Computed values

Calculations on Ag2Ba5N (space group Fmmm, orthorhombic) with r2SCAN+rVV10 yield an electric field gradient (EFG) Vzz at silver nuclei of 10.7 ×10²¹ V/m², an asymmetry parameter η of the Ag EFG tensor of 0.99, an electric field gradient (EFG) Vzz at nitrogen nuclei of 0.30 ×10²¹ V/m², an asymmetry parameter η of the N EFG tensor of 0.86, a magnitude of CQ(N) of 0.147 MHz and a highest pure quadrupole resonance frequency of nitrogen of 0.142 MHz.
With r2SCAN, we obtain for AuIrTi (space group C2/m, monoclinic) an ε″ (interband, 0.5 eV) of 42, an ε″ (interband, 0.75 eV) of 28, an ε″ (interband, 1 eV) of 26, an ε″ (interband, 1.25 eV) of 27, an ε″ (interband, 1.5 eV) of 29 and an ε″ (interband, 2 eV) of 28.
Calculations on Li7AmO6 (space group R3) with r2SCAN yield a valence band effective density of states Nv at 300 K of 1.5e+21 cm^-3, a ΔE to next VB (same spin) of 0.00 eV and an energy spacing ΔE between the α- and β-spin valence-band tops of 0.90 eV.
Calculations on La4SnS3 (space group I4/mmm) with r2SCAN+rVV10 yield a L* of 62, a redness (a*) of 1, a colour coordinate b* of 2 and a C* of 3.
Calculations on GaSe3SnTl (space group Cmcm, orthorhombic) with r2SCAN+rVV10 yield a L* of 69, a redness (a*) of -2, a colour coordinate b* of 0.00 and a C* of 2.
Calculations on GeIrY (space group Pnma, orthorhombic) with r2SCAN yield a reflectance at 450 nm of 41 %, a reflectance at 550 nm of 43 %, a reflectance at 633 nm of 41 % and a reflectance at 650 nm of 42 %.
Calculations on Ca2Rh5Si2Sn (space group P4/mbm, tetragonal) with r2SCAN yield a 4d-projected electron count per Rh site in the occupied bands of 8.6, a mean energy of the filled rhodium 4d states measured from the Fermi level of -2.68 eV, a 5s-projected electron count per Sn site in the occupied bands of 1.4, a mean energy of the filled tin 5s states measured from the Fermi level of -8.10 eV, a 5p-projected electron count per Sn site in the occupied bands of 2.8 and a mean energy of the filled tin 5p states measured from the Fermi level of -3.40 eV.
Calculations on Li2Tl2MgF6 (space group R-3m) with r2SCAN shifted to the HSE06 gap yield a refractive index at 589 nm (E ⊥ c) of 1.72 and a refractive index for 589 nm light polarised parallel to the c-axis of 1.75.
With r2SCAN, we obtain for Bi2Pd8Sc (space group Immm, orthorhombic) a reflectance at 450 nm of 53 %, a reflectance at 550 nm of 57 %, a reflectance at 633 nm of 59 % and a reflectance at 650 nm of 59 %.
With r2SCAN+U, we obtain for cobalt niobate (space group P42/mnm, tetragonal) a pressure derivative of the band gap of -6.3 meV/GPa, a theoretical band gap volume deformation potential of 1.22 eV, a theoretical V(∂Eg^dir/∂V) of 0.46 eV, a slope of ln(magnetic moment) vs. ln(volume) of 0.09 and a hydrostatic bulk modulus of 194 GPa.
With r2SCAN, we obtain for AcBaF8Rb2 (space group I-4m2, tetragonal) an electric field gradient (EFG) Vzz at barium nuclei of -5.66 ×10²¹ V/m², an asymmetry parameter η of the Ba EFG tensor of 0.00, a magnitude of CQ(Ba) of 32.3 MHz, a highest pure quadrupole resonance frequency of barium of 16.1 MHz, an electric field gradient (EFG) Vzz at actinium nuclei of -8.48 ×10²¹ V/m² and an asymmetry parameter η of the Ac EFG tensor of 0.00.
With r2SCAN shifted to the HSE06 gap, we obtain for LiBiMgF6 (space group P-31c) a refractive index extrapolated to infinite wavelength of 1.59, a high-frequency dielectric constant ε∞ of 2.52, an index of refraction n for 589 nm light of 1.61, a birefringence Δn at long wavelengths of 0.008, an optical birefringence at 589 nm of 0.008 and an Abbe's number of 47.